[HISS] Hf-site Zn near the a-HfO2/a-InGa3Zn2O8 interface, 2.5 Å into the amorphous HfO2 from interface 2, at a site bonded to 6 O (remark: one site in one model; a metastable level in HSE06; not converged with the cell's size; the same calculation in HSE06 missed its lab check): (-1/-2) charge transition level above the VBM of amorphous InGa3Zn2O8 = 1.66 eV